Calculated properties

C16H12CdN6S4 (P2_1/c, monoclinic); r²SCAN+rVV10; bulk modulus 15 GPa
FrPdIO6 (P312, trigonal); DFT-r2SCAN; energy above hull 0.0 meV/atom; density 5.65 g/cm³; formation energy with spin-orbit coupling -0.698 eV/atom
Mg7Ga (P-6m2, hexagonal); DFT-r2SCAN; volume 21.4 Å³ per atom
Ba3LaLuS6 (R-3c, rhombohedral); r²SCAN+rVV10; electron density of states mass 5.2 m_e; effective density of conduction states at 300 K 3e+20 per cm³; distance to the next conduction band 0.23 eV; hole mass 2.7 m_e; hole density of states mass 4.8 m_e; effective density of valence states at 300 K 2.6e+20 per cm³
HfNi3Pt4 (I4/mmm); DFT-r2SCAN; plasma frequency 3.28 eV; rms Fermi velocity 2.48 ×10⁵ m/s; resistivity times mean free path 14.0 ×10⁻¹⁶ Ω m²; lowest plasma frequency 2.71 eV; highest plasma frequency 3.52 eV; resistivity times mean free path along best axis 12.1 ×10⁻¹⁶ Ω m²
FrGdCuS3 (Cmcm); DFT-HSE06; calculated band gap 0.58 eV
CoSbSe (Pmn2_1, orthorhombic); DFT-r2SCAN; electrons per atom (filled shells, Co 3d) 7.9; band centre from the Fermi level (filled shells, Co 3d) -2.01 eV; electrons per atom (filled shells, Sb 5s) 1.7; band centre from the Fermi level (filled shells, Sb 5s) -9.69 eV; electrons per atom (filled shells, Sb 5p) 3.1; band centre from the Fermi level (filled shells, Sb 5p) -3.77 eV
TaNbIrPt (Pmmm, orthorhombic); DFT-r2SCAN; nearest neighbours (Nb–Ir) 2.82 Å; nearest neighbours (Ta–Pt) 2.82 Å